Formula & System & Theory & Remark & Thermodynamic transition level ε(+2/0) relative to the Si valence band maximum [eV] \\
\hline
missing O atom near the interface of a HfO$_{2}$ film on Si(001) & 5.3 Å into the amorphous HfO2 from interface 1, the upper (001) face of Si against HfO2, at a site bonded to 3 Hf & TASK & one site in one model; one charge is only metastable; the glass itself may hold the carrier; the defect moves or rebonds away from this site; not converged with the cell's size; a lower structure may be missing; the same calculation in HSE06 missed its lab check & 1.95 \\